{"formula": "Ti2CuSb3", "sg": "P-4m2, no. 115", "xc": "r2SCAN meta-GGA", "electrons per atom (filled shells, Sb 5p)": 3.6, "band centre from the Fermi level (filled shells, Sb 5p) [eV]": -3.02}
{"formula": "C24H20BrNO3", "sg": "P1, no. 1", "xc": "HSE06 hybrid DFT", "calculated least direct gap [eV]": 5.15, "calculated band gap with spin-orbit coupling [eV]": 5.10}
{"formula": "CaPd2Au10", "sg": "Fmmm, no. 69", "xc": "r2SCAN meta-GGA", "mean Bader basin volume (Ca) [Å³]": 14.0, "mean Bader basin volume (Pd) [Å³]": 15.8, "mean Bader basin volume (Au) [Å³]": 19.7}
{"formula": "Cs2KGdI6", "sg": "Fm-3m, no. 225", "xc": "HSE06 hybrid DFT", "calculated least direct gap [eV]": 4.11, "calculated band gap with spin-orbit coupling [eV]": 3.77}
{"formula": "Ca3Ru2Zn9", "sg": "Immm, no. 71", "case": "Ru-99 Mossbauer data", "xc": "r2SCAN meta-GGA", "isomer shift against Ru metal (Ru) [mm/s]": -0.42, "quadrupole coupling (Ru) [mm/s]": 0.11, "field gradient Vzz (Ru) [×10²¹ V/m²]": 1.36, "field gradient's asymmetry (Ru)": 0.24}
{"formula": "Au2GaSb", "sg": "R3m, no. 160", "xc": "r2SCAN meta-GGA", "mean Bader charge (Au) [e]": -0.59, "mean Bader charge (Ga) [e]": 0.69, "mean Bader charge (Sb) [e]": 0.49}
{"formula": "Mg5In4Ga", "sg": "P4/mmm", "xc": "r2SCAN meta-GGA", "electrons per atom (filled shells, In 5s)": 1.4, "band centre from the Fermi level (filled shells, In 5s) [eV]": -5.46, "electrons per atom (filled shells, In 5p)": 2.8, "band centre from the Fermi level (filled shells, In 5p) [eV]": -3.05, "electrons per atom (filled shells, Ga 4s)": 1.6, "band centre from the Fermi level (filled shells, Ga 4s) [eV]": -5.92}
{"formula": "ordered Ta0.5Nb0.5Pt7", "sg": "P4/mmm, no. 123", "xc": "r2SCAN meta-GGA", "colour CIELAB (L*)": 86, "colour CIELAB (a*)": 0.00, "colour CIELAB (b*)": 4, "colour CIELAB (C*)": 4}
{"formula": "ScRh6Ir", "sg": "P4/mmm, no. 123", "xc": "r2SCAN meta-GGA", "interband ε2 (0.5 eV)": 155, "interband ε2 (0.75 eV)": 102, "interband ε2 (1 eV)": 73, "interband ε2 (1.25 eV)": 56, "interband ε2 (1.5 eV)": 49, "interband ε2 (2 eV)": 35}
{"formula": "Zr2Rh3Si4", "sg": "Cmce, no. 64", "xc": "r2SCAN meta-GGA", "field gradient Vzz (Zr) [×10²¹ V/m²]": -8.00, "field gradient's asymmetry (Zr)": 0.42, "quadrupole coupling size (Zr) [MHz]": 34.0, "highest NQR line (Zr) [MHz]": 9.89}
{"formula": "PmAcS3", "sg": "Pnma, no. 62", "xc": "r2SCAN+rVV10 shifted to the HSE06 gap", "refractive index at 589 nm (along a)": 2.67, "refractive index at 589 nm (along b)": 2.70, "refractive index at 589 nm (along c)": 2.71}
{"formula": "Cu2ZrTe2Se", "sg": "C2/m, no. 12", "xc": "r2SCAN shifted to the HSE06 gap", "calculated onset above band gap [eV]": 0.21, "onset of direct absorption at 10 per μm [eV]": 1.65, "direct absorption at 589 nm [per μm]": 20, "efficiency of an ideal solar cell 0.5 μm thick by direct absorption [%]": 19.9}
{"formula": "Sr2Sn3O8", "sg": "C2/m", "xc": "r2SCAN meta-GGA", "bulk modulus [GPa]": 114}
{"formula": "lanthanum(III) sulfate", "sg": "R-3c, no. 167", "xc": "r2SCAN meta-GGA", "distance to the next valence band [eV]": 0.00}
{"formula": "Ti3Ni2Au3", "sg": "P-62m, no. 189", "xc": "r2SCAN meta-GGA", "resistivity times mean free path along worst axis [×10⁻¹⁶ Ω m²]": 33.0}
{"formula": "EuPo", "sg": "Fm-3m", "xc": "r2SCAN+rVV10", "reflectance (450 nm) [%]": 30, "reflectance (550 nm) [%]": 24, "reflectance (633 nm) [%]": 22, "reflectance (650 nm) [%]": 22}
{"formula": "Ba2CoPtN", "sg": "P4/mmm, no. 123", "xc": "r2SCAN meta-GGA", "quadrupole coupling size (Co) [MHz]": 20.8, "highest NQR line (Co) [MHz]": 4.45, "field gradient Vzz (N) [×10²¹ V/m²]": -2.30, "field gradient's asymmetry (N)": 0.02, "quadrupole coupling size (N) [MHz]": 1.13, "highest NQR line (N) [MHz]": 0.855}
{"formula": "Rb3PuCl7", "sg": "Cm", "xc": "r2SCAN+rVV10", "energy of formation [eV per atom]": -2.23}
{"formula": "Fe4CoSiB2", "sg": "I4/mcm, no. 140", "xc": "r2SCAN meta-GGA", "remark": "metallic, and in good metals electrons carry most of the heat", "bulk over shear modulus": 1.89, "longitudinal sound speed [km/s]": 7.06, "transverse sound speed [km/s]": 3.93, "mean sound speed [km/s]": 4.38, "Debye temperature [K]": 611, "minimum lattice thermal conductivity [W/(m K)]": 1.8}
{"formula": "RbNaYF5", "sg": "C2/c, no. 15", "xc": "r2SCAN shifted to the HSE06 gap", "onset of direct absorption at 1 per μm [eV]": 8.56, "calculated onset above band gap [eV]": 0.15, "onset of direct absorption at 10 per μm [eV]": 9.47, "direct absorption at 589 nm [per μm]": 0.00, "efficiency of an ideal solar cell 0.5 μm thick by direct absorption [%]": 0.0}
{"formula": "Sr2IrN2", "sg": "I4/mmm", "case": "193Ir Mössbauer spectrum", "xc": "r2SCAN meta-GGA", "isomer shift against Ir metal (Ir) [mm/s]": 2.91}
{"formula": "Fe2ScOsO8", "sg": "Cmmm, no. 65", "xc": "r2SCAN+U", "distance to the next valence band of its spin [eV]": 0.24}
{"formula": "NdCo2Ge2", "sg": "I4/mmm, no. 139", "xc": "r2SCAN meta-GGA", "bulk modulus [GPa]": 114}
{"formula": "Ti5NbBi2", "sg": "P-4m2, no. 115", "xc": "r2SCAN meta-GGA", "electrons per atom (filled shells, Bi 6p)": 3.7, "band centre from the Fermi level (filled shells, Bi 6p) [eV]": -4.08}
{"formula": "Y3Ru2Ga4", "sg": "C2/m", "xc": "r2SCAN meta-GGA", "field gradient Vzz (Ru) [×10²¹ V/m²]": 4.03, "field gradient's asymmetry (Ru)": 0.93, "quadrupole coupling size (Ru) [MHz]": 44.9, "highest NQR line (Ru) [MHz]": 12.0}
{"formula": "ScOsGe", "sg": "P-62m, no. 189", "xc": "r2SCAN meta-GGA", "shear modulus [GPa]": 100, "Young's modulus [GPa]": 254, "Poisson ratio": 0.26, "density [g/cm³]": 10.6, "hydrostatic bulk modulus [GPa]": 175, "universal anisotropy index": 0.80}
{"formula": "ZrNi2ZnAl4", "sg": "I4/mmm, no. 139", "xc": "r2SCAN meta-GGA", "resistivity times mean free path along worst axis [×10⁻¹⁶ Ω m²]": 23.9}
{"formula": "Fe2(O2)F5", "sg": "Imma", "xc": "r2SCAN+U", "remark": "Some of its fitted couplings may be false, so none of these values can be relied on", "Curie Weiss temperature [K]": -694}
{"formula": "diruthenium phosphide", "sg": "Pnma, no. 62", "xc": "r2SCAN meta-GGA", "mean Bader basin volume (Ru) [Å³]": 13.9, "mean Bader basin volume (P) [Å³]": 11.7}
{"formula": "Ba3GaSb3", "sg": "Cmce, no. 64", "xc": "r2SCAN+rVV10 shifted to the HSE06 gap", "refractive index at long wavelengths": 3.23, "electronic permittivity": 10.4, "refractive index at 589 nm": 3.50, "birefringence at long wavelengths": 0.167, "birefringence at 589 nm": 0.105, "onset of direct absorption at 1 per μm [eV]": 0.98}
{"formula": "La3Pt7B2", "sg": "R-3m", "xc": "r2SCAN meta-GGA", "colour CIELAB (L*)": 77, "colour CIELAB (a*)": 3, "colour CIELAB (b*)": 7, "colour CIELAB (C*)": 7}
{"formula": "La7Ni3", "sg": "P63mc, no. 186", "xc": "r2SCAN meta-GGA", "interband ε2 (0.5 eV)": 121, "interband ε2 (0.75 eV)": 77, "interband ε2 (1 eV)": 53, "interband ε2 (1.25 eV)": 40, "interband ε2 (1.5 eV)": 29, "interband ε2 (2 eV)": 21}